Computed values

According to GGA-PBEsol, Pt substituting for Ag in Ni3AgCu2Sn2 (P-4m2) (1 in 4) has a density of states within about 0.4 eV of the Fermi level of 0.504 states/eV per atom.
At the HSE06 level, AgAsBa4 (P2/m) shows a density of states within about 0.4 eV of the Fermi level of 0.759 states/eV per atom.
According to LDA, AlCTi2 MAX phase (P6_3/mmc) has a density of states within about 0.4 eV of the Fermi level of 0.400 states/eV per atom.
According to HSE06, B replacing C (B_{C}) in CSi7Sn2 (R3m) (1 out of 4) has a density of states within about 0.4 eV of the Fermi level of 0.061 states/eV per atom.
According to r²SCAN+SOC, SnTiZr2 (P4/mmm) has a density of states within about 0.4 eV of the Fermi level of 1.198 states/eV per atom.
At the LDA level, a neutral Y vacancy (V_{Y}) in FeGe2Y (R-3m) (32-atom supercell) (remark: not the ground state) shows a density of states within about 0.4 eV of the Fermi level of 0.857 states/eV per atom, a spin polarisation near the Fermi level of -40.80 % and a largest spin moment on one atom of 1.958 μB.
At the GGA-PBEsol level, Au3BiSbSn (Cmcm) shows a density of states within about 0.4 eV of the Fermi level of 0.438 states/eV per atom, a shear modulus (Hill average) of 18.64 GPa, a Young's modulus (Hill average) of 52.20 GPa, a highest zone-centre vibration of the computed cell of 129.8 cm⁻¹, a Poisson's ratio (Hill average) of 0.401 and a longitudinal speed of sound in a polycrystal of 3.023 km/s.
According to GGA-PBEsol, a neutral Fe vacancy (site 2 of 2) in YFe6Ga6 (Immm) (26-atom cell) has a density of states within about 0.4 eV of the Fermi level of 0.649 states/eV per atom, a spin polarisation near the Fermi level of -20.87 %, a net spin moment of the cell of 18.65 μB and a largest spin moment on one atom of 1.916 μB.
At the r²SCAN+SOC level, Au replacing Sc (Au_{Sc}) (8-fold site) in Ge3Sc5 (P6_3/mcm) (1 out of 20) shows a density of states within about 0.4 eV of the Fermi level of 0.565 states/eV per atom.
According to r²SCAN, a neutral Fe vacancy (V_{Fe}) in CrFe2Pt9 (P4/mmm) (48-atom supercell) (remark: not the ground state) has a density of states within about 0.4 eV of the Fermi level of 0.828 states/eV per atom, a spin polarisation near the Fermi level of 16.54 %, a net spin moment of the cell of 46.47 μB and a largest spin moment on one atom of 3.618 μB.
At the HSE06 level, a neutral Cu vacancy (V_{Cu}) (site 2 of 3) in Cu9Zn2Zr (C2/m) (36-atom supercell) shows a density of states within about 0.4 eV of the Fermi level of 0.389 states/eV per atom.
According to HSE06, Ni replacing Pt (Ni_{Pt}) (14-fold site) in Mg4Pt3 (R-3m) (1 out of 12) has a density of states within about 0.4 eV of the Fermi level of 0.285 states/eV per atom.
According to HSE06, a neutral Si vacancy (V_{Si}) in CGe6Si (R3m) (32-atom supercell) has a density of states within about 0.4 eV of the Fermi level of 0.087 states/eV per atom.
According to N12, Hf replacing La (Hf_{La}) in AlLaO6Ru2 (Pmn2_1) (1 out of 4) has a density of states within about 0.4 eV of the Fermi level of 0.616 states/eV per atom.
At the r²SCAN level, C2S3SeY8 (C2/m) shows a density of states within about 0.4 eV of the Fermi level of 0.477 states/eV per atom and an energy of mixing from Y4CS2 and Y4CSe2 in the Cmmm structure of 3.578 meV/atom.
At the optPBE-vdW level, a neutral B interstitial in W2IrPt (P4/mmm) (36-atom cell) shows a density of states within about 0.4 eV of the Fermi level of 0.634 states/eV per atom.